Computed values

Crystal & System & Method & Remark & Result \\
\hline
surface reaction CH3NH* → CH3* + NH* on θ-phase CuAl2(101) (Al/Cu termination) & - & RPBE//rev-vdW-DF2 & not checked against measurements & ΔE_rxn (species adsorbed separately) -0.33 eV \\
otherwise unpassivated GaP(110) surface & reaction C2H5* → H* + C2H4(g) (β-hydride elimination; the group's β H atom goes to a surface P atom that is bonded to its site) at two bonded surface atoms (Ga-C2H5 and bare P), cell cross-section 1.25 nm² parallel to the surface & r2SCAN+rVV10 & not checked against measurements & energy change of reaction, final state = separated products 1.20 eV; E_rxn, adsorbed final state, no desorption 0.62 eV; desorption energy of the gas-phase product 0.58 eV \\
the reaction Al(CH3)3Cl* + RuCl(CO)3* → Ru(CH3)Cl(CO)3* + Al(CH3)2Cl* on Al/Ru-terminated RuAl(110) & - & r2SCAN+rVV10//rev-vdW-DF2 & this method puts whole depositions too far uphill; the slab's lower magnetic state isn't used & ΔE_rxn (species adsorbed separately) -1.19 eV \\
β-Si3N4(0001) with 6.0 × 10¹⁴ NH2/cm² and 6.0 × 10¹⁴ NH/cm² & etch step (*N)SiF3 + SF4(g) → *N(SF3) + SiF4(g) (SF4 breaking the last Si-N back bond; once the site has reacted with 2 HF; the site also has a dative bond), computational cell spanning 1.50 nm² in the surface plane & rev-vdW-DF2//r2SCAN+rVV10 & not checked against measurements; other bonds change too; the reference surface relaxed to a lower form & ΣE(isolated products) − ΣE(isolated reactants) 0.44 eV; adsorbed product complex energy with respect to the isolated reactants 0.20 eV \\
elementary step CH3CH2I* → CH3CHI* + H* on CH3-covered Ru(0001) with 5.9 preadsorbed CH3 per nm² & 1.02 nm² of surface per periodic cell & optB88-vdW//rev-vdW-DF2 & not checked against measurements; an adsorbed state may be short-lived & ΔE_rxn (species adsorbed separately) 0.22 eV \\
(2×1)-reconstructed Si0.5Ge0.5(100) surface with each dimer atom terminated by one hydrogen atom & etch step (*Si)GeF3 + HF(g) → *SiH + GeF4(g) (HF breaking the last Ge-Si back bond; once the site has reacted with 2 HF), Ge site, reactant r(Ge-F) = 1.73, 1.75, 1.75 Å and r(Ge-Si) = 2.39 Å, rupture of the 2.39 Å bond, A_cell = 1.22 nm² & r2SCAN+rVV10 & not checked against measurements; may include the relief of strain in an etched pit; one random arrangement of the alloy & ΣE(isolated products) − ΣE(isolated reactants) 0.25 eV; adsorbed product complex energy with respect to the isolated reactants -0.11 eV; desorption energy E_des of the volatile product 0.36 eV \\
α-AlF3(01-12) at its fivefold site & ligand transfer F* + SiCl3(CH3) → Cl* + SiFCl2(CH3), which hands Cl to a top Al atom (originally bonded to 5 F), 1.92 nm² cell & rev-vdW-DF2//r2SCAN+rVV10 & not checked against measurements; the ligand ends on another atom & energy change of reaction, separated reactants to products after desorption -0.12 eV; desorption energy of the volatile product 0.38 eV \\
amorphous phase of LaAlO3 & reaction La-O + H2 → La-H + H-O of one molecule with one La-O bond, average of 3 typical bonds & PBE0-D3(BJ) on r2SCAN+rVV10 geometries & the same calculation in r2SCAN+rVV10 missed its lab check on reaction energies; a learned potential made the glass; the search is unsure in glasses with a metal; at some sites the attacked bond doesn't fully break; at some sites it includes a lasting rearrangement of the glass & ΔE_rxn (vs. free molecule + empty glass, negative = favourable) 1.38 eV \\
the reaction CH3NC(CH3)NCH2* → CH3CNCH3* + CH2N* on Al-terminated Ni2Al3(10-11) & - & optB88-vdW//rev-vdW-DF2 & not checked against measurements & ΔE_rxn (species adsorbed separately) -0.37 eV \\
the reaction BF* → B* + F* on Ir(100) & - & optB88-vdW//rev-vdW-DF2 & not checked against measurements & ΔE_rxn (species adsorbed separately) 1.23 eV \\
α-cristobalite SiO2(101) with 4.9 single silanols per nm² & reaction O-Zr(C5H5)(NMe2)2* + O → O-Zr(C5H5)(NMe2)(NMeCH2)* + OH (hydrogen abstraction by a radical; following O-H* + ZrCp(NMe2)3 → O-Zr(C5H5)(NMe2)2* + HNMe2; the grafted Zr is bonded to one O of the surface), 1.63 nm² cell & r2SCAN+rVV10 & not checked against measurements & final-state energy with the by-product desorbed, referenced to the isolated reactants -0.72 eV \\
amorphous phase of AlN & reaction Al-N + H2S → Al-SH + H-N of one molecule with one Al-N bond, one representative scissile bond (1.97 Å), attacked Al centre bound to 4 N, leaving-group N bound to 4 Al at 89°, 107° and 112° to the scissile bond & r2SCAN+rVV10 & this method missed its lab check on reaction energies; a learned potential made the glass; other bonds change too; the search is unsure in glasses with a metal; the molecule falls apart with no barrier & ΔE_rxn (vs. free molecule + empty glass, negative = favourable) 4.44 eV \\
surface reaction Rh(CH3C(O)CHC(CH2)O)(CO)2* = Rh(CO)2* + CH3C(O)CHC(CH2)O* at Rh(100) & - & RPBE//rev-vdW-DF2 & this method puts whole depositions too far uphill & ΔE_rxn (species adsorbed separately) -0.19 eV \\
SiCl2CH3* dissociation into CH3* + SiCl2* on the silicon-terminated (210) surface of HfSi (b < c < a setting) & - & RPBE//rev-vdW-DF2 & not checked against measurements & ΔE_rxn (species adsorbed separately) 1.12 eV \\
reaction iPr-dad* → CH3CH(CH3)NCHCHNC(CH3)CH3* + H* on Ni/Si-terminated NiSi(010) (axes b < a < c) & iPr-dad: 1,4-diisopropyl-1,4-diazabutadiene & r2SCAN+rVV10//rev-vdW-DF2 & not checked against measurements & ΔE_rxn (species adsorbed separately) -0.34 eV \\
reaction Al(iPr-amd)Cl* → AlCl* + iPr-amd* on Al-terminated NiAl(100) & iPr-amd: N,N'-diisopropylacetamidinate & RPBE//rev-vdW-DF2 & this method puts whole depositions too far uphill & ΔE_rxn (species adsorbed separately) -1.02 eV \\